First-principles data

At the DD-r2SCAN level, the Si–F complex (Si_Ge–F_i) in germanium (lowest formation energy configuration for each q) shows a transition level above valence band (+1/-1) of 0.07 eV, a pressure coefficient of the transition level's height above the valence band (+1/-1) of -34 meV/GPa and a pressure coefficient of the transition level's depth below the conduction band (+1/-1) of 82 meV/GPa. At the r2SCAN+rVV10//rev-vdW-DF2 level, Hf–CH3 bond cleavage in adsorbed Hf(CH3), giving Hf* + CH3*, on Hf/N-terminated HfN(100) (remark: this method puts whole depositions too far uphill) shows a reaction energy (each species adsorbed separately) of 0.61 eV. According to ωB97M-V/SMD//B3LYP-D4, intermediate IM2 in the Ti-O bond-breaking reaction of HF2⁻(aq) with the TiO2 model cluster Ti(OH)2F-OTi(OH)3 (3 further explicit waters, etchant at 1 mol/L, a path on which the metal first binds the new group; at this point: with the bond whole and a new group other than water on the metal) has a Ti-O Wiberg bond order (bond to the leaving group) of 1.25. At the DFT (r2SCAN) level, Cl bound to a monovacancy in vanadium metal (space group #229) (exposed to Cl2 gas at 1 bar, equilibrium vacancy population, compound formation suppressed) (remark: not checked against measurements; run without spin, though r2SCAN would give the crystal moments) shows a log10 of the solubility in Cl atoms per host atom (100 °C) of -16.5, a log10 of the solubility in Cl atoms per host atom (400 °C) of -10.5 and a log10 of the solubility in Cl atoms per host atom (800 °C) of -7.7. According to r2SCAN+rVV10, GaN(0001), with three F for every four top Ga atoms, after adsorbing 1.9 HF per nm² (1.05 nm² cell) (remark: a rebuilt layer, which a real surface needn't reach; the polar slab has an unscreened field) has a mean Bader charge before the modification (lifted surface N bonded to 2 H of the added atoms) of -1.67 e, a mean Bader charge after the modification (lifted surface N bonded to 2 H of the added atoms) of -1.33 e, a mean length of the intact back bonds to Ga before the modification (lifted surface N bonded to 2 H of the added atoms) of 1.910 Å and a mean length of the intact back bonds to Ga after the modification (lifted surface N bonded to 2 H of the added atoms) of 1.999 Å. At the r2SCAN+rVV10//rev-vdW-DF2 level, the surface reaction Ni(CH2CHCH2)2* → Ni(CH2CHCH2)(CH2CHCH)* + H* on NiSi (111), Ni/Si-terminated, carrying 2.6 H per nm² beforehand (1.16 nm² of surface per periodic cell) (remark: the same calculation in rev-vdW-DF2 missed its lab check on clean surfaces' barriers; the layer rearranges into a higher form than its reference, and a lower one may exist; it binds differently on the clean surface) shows an energy of the transition state less that on the clean surface, both relative to the gas of 0.56 eV. At the harmonic transition-state theory on rev-vdW-DF2 level, decomposition of surface-bound Ru(cyclo-CCHCHCHCH) to adsorbed Ru and adsorbed cyclo-CCHCHCHCH on ruthenium (0001) (remark: this method missed its lab check on barriers; an adsorbate's ring lies on the surface, and has nearly left its metal) shows a log10 of the forward rate constant in s⁻¹ (200 °C) of 4.9, a log10 of the forward rate constant in s⁻¹ (300 °C) of 6.3 and a log10 of the forward rate constant in s⁻¹ (400 °C) of 7.4. At the r2SCAN on r2SCAN+rVV10 geometries level, a freestanding (110)-oriented tetragonal Hf0.5Zr0.5O2 (P42/nmc) thin film with a thickness of 6 cation layers (indexing cell 3.6 × 3.6 × 5.2 Å, Hf–Zr alternating-plane order, faces terminated with 1 × (2 N in place of 3 O) each per 26 Å² cell) (remark: not checked against measurements; the bare film is only metastable; it may have no barrier to the lower form; only metastable) shows an energy change from the bare film (per 3 O replaced by 2 N, taking up NH3 and giving off H2O, negative if favorable) of 5.160 eV. According to PBEsol on HSE06 geometries, the C–Si complex (CN–SiB) in h-boron nitride (at the measured lattice, charge +1, spin 1/2, about Cs symmetry, nucleus: N with 3 B at 1.43 to 1.46 Å, 2.47 Å from the atom with the most spin, mean of 2 alike) has an isotropic ¹⁴N hyperfine coupling a of 2.11 MHz, an axial ¹⁴N hyperfine coupling b (A∥ = a + 2b) of 2.08 MHz, a quadrupole coupling eQVzz/h of ¹⁴N of -0.63 MHz and a net spin on the atom (in its Voronoi cell) of 0.039 electrons. At the harmonic transition-state theory on RPBE//rev-vdW-DF2 level, the loss of one H atom from adsorbed CHC to the Si/Ti-terminated Ti5Si3(0001) surface, leaving C2* and H* (remark: the program warned about an electronic state) shows a log10 of the forward rate constant in s⁻¹ (200 °C) of -0.5, a log10 of the forward rate constant in s⁻¹ (300 °C) of 1.9 and a log10 of the forward rate constant in s⁻¹ (400 °C) of 3.6. At the rev-vdW-DF2 level, Cu adsorbed as a single atom on θ-CuAl2(001), Al-terminated, precovered with 6.8 I per square nanometre (1.46 nm² of surface per periodic cell) (remark: this method missed its lab check on clean surfaces; the surface itself rearranges; an adsorbed atom has sunk below the surface; an adsorbed state may be short-lived) shows a formation energy (against Cu(s)) of -0.18 eV and a change in adsorption energy from the clean surface (positive if weaker) of -0.57 eV. According to r2SCAN ΔSCF on r2SCAN+rVV10 geometries, a surface W atom (bonded to 10 W, and to P of the adsorbate; level with the adsorbate-free surface's top heavy atom; one of 3 alike) beside reacted PCl3 (split into P (on W) and 3 × Cl (on W)) on bare W(110) slab (adsorbate coverage of 0.88 per nm²) (remark: its lab check passed, but had no case like this; other products may be lower) has a core-level W 4f7/2 binding energy (from the Fermi level, calibrated to one measured line) of 31.23 eV, a core-level W 4f7/2 binding-energy shift (relative to the substrate's own line) of -0.16 eV, an initial-state part of the W 4f7/2 shift (relative to the substrate's own line) of -0.11 eV and a final-state (screening) part of the W 4f7/2 shift (relative to the substrate's own line) of -0.05 eV. At the hybrid DFT (HSE06) level, the Hf–O complex (Hf_Si–O_i) in β-trisilicon tetranitride (space group #176) (total magnetic moment 1 μB for q = -1 and 0 μB for q = -2, metastable configuration at q = -1) (remark: one charge is never the lowest (negative U); such values missed their lab check) shows a relaxation energy (charge -1, from the geometry of charge -2) of 0.87 eV, a Huang Rhys factor (charge -1, from the geometry of charge -2) of 15, an effective phonon energy (charge -1, along the -1/-2 configuration coordinate) of 50 meV, a relaxation energy (charge -2, from the geometry of charge -1) of 0.96 eV, a Huang Rhys factor (charge -2, from the geometry of charge -1) of 15 and an effective phonon energy (charge -2, along the -1/-2 configuration coordinate) of 55 meV. According to LDA on r2SCAN+rVV10 geometries, a shorted capacitor of polar (Pca21) Hf0.5Zr0.5O2 (111) between Pt(111) electrodes (6 cation planes thick, ordered alloy, fcc Pt strained to fit the film, abrupt single-domain model, polarization counted from cubic fluorite, with W in place of all the outermost cations and 1 O added for each outermost cation at its top interface, polarized toward the top interface) (remark: not checked against measurements; an electrode reconstructed; the film became distorted at an interface; an electrode reconstructed in the reference capacitor) has a shift of the top interface's electron barrier from the stoichiometric interface's of -0.47 eV. At the DFT (r2SCAN) level, calcia (space group #225) (tensile loading in the [110] direction, uniaxial stress state) (remark: past the first instability in r2SCAN) shows a strain energy (at 17.5% tensile strain) of 188.6 meV/atom, a strain energy (at 20% tensile strain) of 234.6 meV/atom, a strain energy (at 22.5% tensile strain) of 282.7 meV/atom, a strain energy (at 25% tensile strain) of 332.2 meV/atom, a strain energy (at 27.5% tensile strain) of 382.5 meV/atom and a strain energy (at 30% tensile strain) of 433.1 meV/atom. According to DFT (r2SCAN), a Zn atom (bonded to 4 O; 3.42 Å from the defect) at an O vacancy with one H 4.0 Å away (charge -1; as H on metal; the missing O was bonded to 2 Ga and 2 Zn; the metals nearest to the vacant site are Ga at 1.3 Å, Zn at 1.8 Å, Zn at 2.0 Å, Zn at 3.1 Å and Ga at 3.6 Å) in amorphous multicomponent oxide with In, Ga and Zn cations in a mole ratio of 1:3:6 (remark: not checked against measurements; a learned potential made the glass; metals trap two of the electrons, and in HSE06 such forms are almost never as stable as charge +1; includes a lasting rearrangement of the glass; without the cell's charged background, about 0.2 eV higher per unit of positive charge; with the core hole its sign may differ) has an initial-state Zn 1s binding-energy shift (relative to its element's mean in the defect-free film) of -0.12 eV and an initial-state Zn 1s binding-energy shift (relative to the same atom without the defect) of -0.04 eV. At the LAK on r2SCAN geometries level, a Ga atom (bonded to 5 O; to 4 O without the defect; 3.31 Å from the defect) at interstitial H (charge -1; as H on metal; nearest metals Ga at 1.5 Å, Ga at 2.2 Å, Ga at 2.6 Å, Ga at 3.2 Å and Ga at 3.3 Å) in non-crystalline In-Ga oxide of metal composition In:Ga = 1:5 (remark: such values missed their lab check; a learned potential made the glass; usually not the lowest form at this charge) shows a quadrupole coupling C_Q of ⁷¹Ga of -18.3 MHz. According to r2SCAN molecular dynamics, one impact of a neutral 25 eV Cl atom on fluorine-terminated silicon (100) in the 2×1 reconstruction (one F at each end of every dimer) (normal incidence, aimed 0.1 Å from the highest Si atom, on a line passing 0.59 Å from an F 1.5 Å above the top and 0.10 Å from an Si at the top, slab at 0 K, depths below the host's highest atom, negative above it) (remark: one trajectory, not a mean) has a distance from the projectile to its nearest atom (at 34.1 fs) of 2.07 Å, a distance from the projectile to its nearest atom (at 44.4 fs) of 1.93 Å, a distance from the projectile to its nearest atom (at 140.9 fs) of 2.28 Å, a distance from the projectile to its nearest atom (at 251.8 fs) of 1.91 Å, a distance from the projectile to its nearest atom (at 338 fs) of 1.96 Å and a distance from the projectile to its nearest atom (at 456.8 fs) of 2.33 Å. According to harmonic transition-state theory on rev-vdW-DF2, the surface reaction WF6_ad → WF5_ad + F_ad on Si-terminated WSi2(112) (tetragonal phase) in the presence of 6.4 coadsorbed Cl per nm² (1.24 nm² of surface per periodic cell) (remark: this method missed its lab check on clean surfaces' barriers; the layer has a lower arrangement that the search missed; the surface itself rearranges; may include a further rebuilding of the surface; may be too fast, as any rise to the separated fragments isn't counted) has a log10 of the reaction probability per collision from the gas (300 °C, if the layer doesn't block it) of -6.3. According to optB88-vdW//rev-vdW-DF2, the reaction SiIN(C(CH3)(NCH3))(CH3)* → Me-amd* + SiI* on Sc/Si-terminated ScSi(010) (axes c < a < b) (Me-amd: N,N'-dimethylacetamidinate) (remark: not checked against measurements) has a reaction energy (each species adsorbed separately) of -1.35 eV. According to r2SCAN on HSE06 geometries, the S–S complex (SO–SO) in baddeleyite-type hafnium dioxide (charge +1, spin 1/2, on the O site with 3 Hf at a mean 2.08 Å and the O site with 3 Hf at a mean 2.08 Å, about C1 symmetry, nucleus: O with 4 Hf at 2.14 to 2.26 Å, 2.97 Å from the atom with the most spin) (remark: this charge is never the stable one; in a test radical the isotropic part was over 25% off the all-electron value) has an isotropic ¹⁷O hyperfine coupling a of -10.3 MHz and an axial ¹⁷O hyperfine coupling b (A∥ = a + 2b) of -2.65 MHz. At the DFT-PBEsol level, a free-standing 1.4 nm thick (111) film of Ni (space group Fm-3m) (7 atomic layers, 300 K, current along [10-1]) (remark: not checked against measurements) shows a ballistic conductance per width of 29.2 G₀/nm, a ballistic conductance per cross-sectional area of 1.62 ×10¹⁵ S/m², a ratio to the bulk's ballistic conductance per area of 0.850, a ratio to the bulk's conductivity (at the same constant relaxation time) of 0.825 and a share of the ballistic conductance in the majority spin channel of 32 %. According to RPBE, Mn in place of Si at the MoSi2(110) (tetragonal) / TaN(0001) (WC-type, Ta-terminated) coincidence interface (area per solute 0.71 nm², supercell with 4:9 surface cells, rotation angle 0.1°, in-plane strains in TaN of 2.8% and 2.5%) (remark: the same calculation in r2SCAN missed its lab check; an idealized interface, with no sites tried inside the TaN; the conductor would break within itself first) has a Rice-Wang change in the work of separation per solute atom (negative if embrittling) (solute on the MoSi2 fracture surface) of -0.27 eV. At the transition-state theory on rev-vdW-DF2 with r2SCAN+rVV10's prefactor level, a lone Au adatom on the hydroxylated α-Al2O3(0001) surface at a bridging-OH density of 15.3 nm⁻² (remark: the same calculation in r2SCAN+rVV10 missed its lab check on barriers) shows a rate per path of hopping in the second easiest direction (25 °C) of 4700 s⁻¹, a rate per path of hopping in the second easiest direction (100 °C) of 270000 s⁻¹, a rate per path of hopping in the second easiest direction (250 °C) of 2.6e+07 s⁻¹ and a rate per path of hopping in the second easiest direction (400 °C) of 3.3e+08 s⁻¹. At the r2SCAN on r2SCAN+rVV10 geometries level, an N atom (bonded to 2 C and Mo) of intact adsorbed Mo(NMe2)4 on bare Mo(110) (coverage 0.89 per nm²) (remark: partly dissociated, with a bond stretched by over 18%) shows a Bader charge of N (ground state) of -1.16 e, a Bader charge of N (with the core hole, counting its charge) of -1.16 e and an adsorbate's gain of Bader electrons with the core hole (which overstates the charge transfer) of 0.85. At the TASK level, interstitial H near the interface of Si3N4 on Si(001) (1.5 Å into the amorphous Si3N4 from interface 2, bonded to 1 N at charge +1, bonded to 1 Si at charge -1) (remark: one site in one model; a metastable level in HSE06; the H stays a proton, with its electrons on the stack's own atoms; its depth differs with its charge; the same calculation in HSE06 missed its lab check) shows a transition level above valence band of Si (0/-1) of 0.26 eV. According to DFT-PBEsol, the band of the skeletal bend at N bonded to two C and two Zr (mixed with the antisymmetric Zr-N stretch of N bonded to two C and two Zr; skeletal bend at Zr bonded to N and six O; the lower in wavenumber of 2 such; one mode per cell) at the reacting site after the step SiMe3(NMe2) → SiMe3* + NMe2* on bare monoclinic ZrO2(-111) (1.3 nm² cell) (remark: such values missed their lab check in r2SCAN+rVV10; the product may have lower forms; less sure, as it couples to atoms that were held) has a harmonic wavenumber of 357 cm-1. At the PBE0-D3(BJ)/SMD//B3LYP-D4 with 12 explicit outer waters level, [Co(H2O)6]²⁺ + C7H4O3²⁻ = [Co(C7H4O3)(H2O)4] + 2 H2O (aqueous) (ligand, in any protonation state: salicylate) (remark: the same calculation in ωB97M-V/SMD missed its lab check; the method's mean absolute error on like measurements is 3.3 log units) shows a log10 of the binding constant at 25 °C of 11.4. According to ωB97M-V/C-PCM//B3LYP-D4, the aqueous cleavage of the Si-Si bond of SiF3-SiH2BH3⁻ (a cluster model of boron-doped silicon) by OH⁻ (extra explicit waters: 3, etchant: 1 M, mechanism: associative) (remark: this method missed its lab check; continuum solvation is poor at so high a charge) has a Gibbs energy of the reactant complex relative to the separated reactants (25 °C) of 42.1 kJ/mol, a Gibbs energy of the intermediate relative to the separated reactants (adduct, 25 °C) of -27.8 kJ/mol, a Gibbs energy of the second transition state relative to the separated reactants (Si-Si breaks and H transfer, 25 °C) of 96.4 kJ/mol and a Gibbs energy of the product complex relative to the separated reactants (25 °C) of -155.7 kJ/mol. At the DFT (r2SCAN) level, wurtzite Al0.75Sc0.25N with Mg on 8.33% of the cation sites and Hf on 8.33% of the cation sites (stress-free, one quasi-random Al28Sc12Hf4Mg4N48 cell, uniform polarization reversal through the layered hexagonal structure) (remark: not checked against measurements) shows a switching barrier of 61.1 meV per formula unit, an energy of the reversed state relative to the start, with the dopants left in place of 5.9 meV per formula unit and a spontaneous polarization (half the charge switched along c) of 105.9 μC/cm². According to B3LYP-D4/C-PCM with 12 explicit outer waters, aqueous-phase [TiO(C9H7NO)(H2O)4]2+ (octahedral, singlet, ligand bound by 1 phenolic O, protonated at ring N; ligand, in any protonation state: 8-hydroxyquinolinate) has a mean bond length from Ti to the ligand's phenolic O of 1.889 Å, a mean bond length from Ti to oxo of 1.668 Å, a mean bond length from Ti to water of 2.190 Å, a number of hydrogen bonds donated to the outer waters of 8 and a number of hydrogen bonds accepted from the outer waters of 3. According to DD-r2SCAN, a substitutional Ir impurity at the Al site (IrAl) in aluminium nitride (N↑ − N↓ equivalent to 1 μB at q = +1 and 2 μB at q = 0) (remark: such values missed their lab check) has a relaxation energy (charge +1, from the geometry of charge 0) of 0.73 eV, a Huang Rhys factor (charge +1, from the geometry of charge 0) of 13, an effective phonon energy (charge +1, along the +1/0 configuration coordinate) of 48 meV, a relaxation energy (charge 0, from the geometry of charge +1) of 0.76 eV, a Huang Rhys factor (charge 0, from the geometry of charge +1) of 13 and an effective phonon energy (charge 0, along the +1/0 configuration coordinate) of 48 meV.